Computed values

cubic SrS (100) deposited on cubic BaSnO3 (100), lattice match 2 by r²SCAN+rVV10 with HSE06 band edges -> barrier height for holes going from SrS to BaSnO3 1.68 eV, barrier height for electrons going from BaSnO3 to SrS 2.51 eV
tetragonal SrO2 (001) deposited on cubic Ca2Ta2O7 (110) by r²SCAN+rVV10 with HSE06 band edges -> barrier height for holes going from SrO2 to Ca2Ta2O7 -0.236 eV, barrier height for electrons going from Ca2Ta2O7 to SrO2 0.757 eV
orthorhombic AlGaN2 (100) [wurtzite (11-20)] deposited on cubic LiBr (110) by r²SCAN+rVV10 with HSE06 band edges -> barrier height for holes going from AlGaN2 to LiBr 1.06 eV, barrier height for electrons going from LiBr to AlGaN2 -0.688 eV
cubic ZnGa2O4 (110) deposited on cubic Mg2GeO4 (110) by r²SCAN+rVV10 with HSE06 band edges -> barrier height for holes going from ZnGa2O4 to Mg2GeO4 0.601 eV, barrier height for electrons going from Mg2GeO4 to ZnGa2O4 -0.229 eV